{"formula": "CuTlCsCl4", "sg": "No. 11", "xc": "r2SCAN+rVV10 shifted to the HSE06 gap", "n(0)": 1.88, "high-frequency relative permittivity": 3.55, "real refractive index (589 nm)": 2.14, "birefringence in the long-wavelength limit": 0.055, "birefringence at 589 nm": 0.461, "threshold energy for direct absorption of 1 per micrometer [eV]": 2.03}
{"formula": "Ca2CoZrO6", "sg": "P21/c", "xc": "r2SCAN+U shifted to the HSE06 gap", "n(0)": 2.36, "high-frequency relative permittivity": 5.59, "real refractive index (589 nm)": 2.56, "birefringence in the long-wavelength limit": 0.020, "birefringence at 589 nm": 0.030, "Abbe's number": 7.0}